Calculated properties

- amorphous Si3N4 with 4.3 NH2 and 4.3 NH per 100 Å² of surface, benzotriazole adsorbed, lateral cell area: 1.16 nm²: r2SCAN+rVV10 (remark: one patch of a glass that a learned potential made; the slab has a lower form) shortest distance from the molecule's H to the surface's N 1.96 Å, shortest distance from the molecule's N to the surface's H 2.17 Å, net molecular charge in the adsorbed state (Bader partitioning) -0.03 e
- AlN(0001) with θ(NH2) = 0.75 and θ(NH3) = 0.25 per top-layer Al atom, butanethiol adsorbed, lateral cell area: 1.00 nm²: r2SCAN+rVV10 (remark: the polar slab has an unscreened field) shortest distance from the molecule's H to the surface's N 2.36 Å, net molecular charge in the adsorbed state (Bader partitioning) -0.02 e